According to r2SCAN+D4, CaCdZn2S4 (Amm2, No. 38) (-0.75% uniaxial strain along [100]) has an average high-frequency dielectric constant of 5.019 and a directionally averaged long-wavelength refractive index of 2.240.

According to GGA-PBEsol, K2Li2ZrSe4 (C222, No. 21) has an average high-frequency dielectric constant of 4.291 and a directionally averaged long-wavelength refractive index of 2.071.

At the r²SCAN level, BeZnTeSe (P1) shows an average high-frequency dielectric constant of 6.737 and a directionally averaged long-wavelength refractive index of 2.596.

According to HLE16, SrHSI (P6_3mc, No. 186) has an average high-frequency dielectric constant of 2.786, a directionally averaged long-wavelength refractive index of 1.669 and a birefringence (ne − no) of -0.036.

According to r²SCAN, CsSrInI6 (P312, No. 149) has an average high-frequency dielectric constant of 3.145 and a directionally averaged long-wavelength refractive index of 1.773.

According to GGA-PBEsol, BaTaNO2 (P4mm, No. 99) (remark: doubtful) has an average high-frequency dielectric constant of 6.375 and a directionally averaged long-wavelength refractive index of 2.525.

According to EV93, LaScCu2O4 (P-3m1, No. 164) (on the lattice of YScCu2O4) has an average high-frequency dielectric constant of 5.609, a directionally averaged long-wavelength refractive index of 2.368 and a birefringence (ne − no) of -0.126.

According to r²SCAN, SrAlSiN3 (P2_1, No. 4) has an average high-frequency dielectric constant of 4.562 and a directionally averaged long-wavelength refractive index of 2.136.

At the GGA-PBEsol level, InGaSTe2 (Cc) (remark: doubtful) shows an average high-frequency dielectric constant of 8.897 and a directionally averaged long-wavelength refractive index of 2.983.

According to GGA-PBEsol, Sr2CdPbTe4 (P2/m, No. 10) (remark: doubtful) has an average high-frequency dielectric constant of 10.07 and a directionally averaged long-wavelength refractive index of 3.173.

At the GGA-PBEsol level, HgZn3S2Se2 (Pmm2, No. 25) (remark: doubtful) shows an average high-frequency dielectric constant of 8.052 and a directionally averaged long-wavelength refractive index of 2.838.

According to GGA-PBEsol, MgZnSi2P4 (I-4, No. 82) (remark: doubtful) has an average high-frequency dielectric constant of 9.909, a mean κ_lat (T = 300 K) of 16.52 W/m-K, a phonon thermal conductivity perpendicular to the c-axis at 300 K of 16.81 W/m-K, a lattice thermal conductivity in the c direction at 300 K of 15.94 W/m-K, an average κL at 300 K (isotopically pure) of 17.01 W/m-K and a directionally averaged long-wavelength refractive index of 3.148.

According to GGA-PBEsol, Cs2Sb2SSe3 (P1, No. 1) has an average high-frequency dielectric constant of 5.467 and a directionally averaged long-wavelength refractive index of 2.338.

At the r2SCAN+D3(BJ)-ATM level, Na3LiSr2O4 (Cm) (-2% biaxial strain in the (100) plane) shows an average high-frequency dielectric constant of 3.113 and a directionally averaged long-wavelength refractive index of 1.764.

At the GGA-PBEsol level, NaPdPS4 (I4/mcm, No. 140) shows an average high-frequency dielectric constant of 5.864 and a directionally averaged long-wavelength refractive index of 2.421.

At the r2SCAN+D3(BJ) level, Na2Li2Cl3Br (P4/mmm, No. 123) shows an average high-frequency dielectric constant of 2.696, a directionally averaged long-wavelength refractive index of 1.642 and a birefringence (ne − no) of -0.001.

At the GGA-PBEsol level, Rb2TiBrCl5 (I4mm, No. 107) shows an average high-frequency dielectric constant of 3.558, a directionally averaged long-wavelength refractive index of 1.886 and a birefringence (ne − no) of 0.046.

According to r2SCAN+D3(BJ), BaCa2Ta2O8 (R3m, No. 160) has an average high-frequency dielectric constant of 3.436, a directionally averaged long-wavelength refractive index of 1.854 and a birefringence (ne − no) of 0.056.

According to N12, Cs3Rb2AuSb2 (R-3m, No. 166) (remark: doubtful) has an average high-frequency dielectric constant of 7.711 and a directionally averaged long-wavelength refractive index of 2.777.

At the r²SCAN level, AgIrS2 (R3m, No. 160) (on the lattice of KIrS2) (remark: doubtful) shows an average high-frequency dielectric constant of 15.62 and a directionally averaged long-wavelength refractive index of 3.952.

According to r²SCAN, SrPbBrCl3 (Pmm2, No. 25) has an average high-frequency dielectric constant of 3.622 and a directionally averaged long-wavelength refractive index of 1.903.

At the LDA level, lanthanum indate (LaInO3) (R-3c, No. 167) shows an average high-frequency dielectric constant of 4.934, a directionally averaged long-wavelength refractive index of 2.221 and a birefringence (ne − no) of -0.127.

According to GGA-PBEsol, SrPb3S4 (R-3m, No. 166) (-1% uniaxial strain along [1-100]) (remark: doubtful) has an average high-frequency dielectric constant of 10.88 and a directionally averaged long-wavelength refractive index of 3.298.

At the HLE16 level, CaCu2SiS4 (I-42m, No. 121) shows an average high-frequency dielectric constant of 4.807, a directionally averaged long-wavelength refractive index of 2.192 and a birefringence (ne − no) of -0.080.